C dangling bond (backed by three Si, a C adatom over a second-layer C) near the interface of nitrided SiO2 on the polar faces of 4H-SiC, 0.5 Å into the amorphous SiO2 from interface 1, the Si face, (0001), of 4H-SiC against nitrided SiO2, total charge 0, reaction: C• + H2 → C-H + H by r2SCAN+rVV10 + transition-state theory with a kT/h prefactor (remark: one path at one site in one model; the same calculation in HSE06 missed its lab check) => log10 of the zero-point-corrected forward rate per second (at 125 °C) 9.4, log10 of the zero-point-corrected forward rate per second (at 400 °C) 11.1, log10 of the zero-point-corrected reverse rate per second (at 125 °C) 9.7, log10 of the zero-point-corrected reverse rate per second (at 400 °C) 11.3